DFT results

RbMg4P2As [P4/mmm] | PBEsol+D3(BJ) | average electron effective mass 0.33 m_e
NaAsS2 [Pm] | WC | average electron effective mass 0.24 m_e
Bi3CuO6 [P2/m] | DFT (PBEsol) (remark: doubtful: two programs disagree under PBEsol) | average electron effective mass 1.35 m_e
W2CaBaO8 [I-4] | mTASK (remark: doubtful) | average electron effective mass 3.43 m_e
KGeAs [P6_3mc] | DFT (r2SCAN) | average electron effective mass 0.11 m_e
SnMgAsSb [R3m] | r²SCAN+D3(BJ) | average electron effective mass 0.06 m_e
ordered Sn0.5Ge0.5Se2 [P-42c] | WC (remark: doubtful: the gap is so narrow that the bands may be inverted) | average electron effective mass 0.11 m_e
FrNa4Br5 [Immm] | mBEEF | average electron effective mass 0.38 m_e